Computed values

We ran r2SCAN on Cu5Pd6W [Cmmm, orthorhombic] and found that its atomic volume is 13.6 Å³/atom.
We ran r²SCAN+rVV10 on Ca4AuBi2 [R-3m] and found that its atomic volume is 30.4 Å³/atom.
We ran r2SCAN on Sn2AuPdBa [P4/nmm, tetragonal] and found that its atomic volume is 25.5 Å³/atom.
When TiCuSr2S5 [Cmc2_1, orthorhombic] is calculated with r2SCAN, the atomic volume is 21.5 Å³/atom.